Computed values

At the PET-MAD-S 1.6 (machine-learned potential) level, the (11-20) surface of LiNbO3-type ZnSnO3 (R3c) (8.0 Å film) shows a surface energy γ of 1.57 J m-2.
According to LDA, the (100) face of Pt2GeSi (Pmma, no. 51) (5.0 Å thick) (remark: doubtful: it includes the strain energy of another functional's geometry) has a surface energy γ of 1.11 J m-2.
According to SevenNet-l3i5+D3(BJ) (machine-learned potential), the (100) surface of LiBeP (P4/nmm) (9.0 Å film) has a surface energy γ of 1.14 J m-2.
According to PBEsol, the (110) face of WGeSi (I4mm, no. 107) (9.2 Å thick) has a surface energy γ of 2.22 J m-2.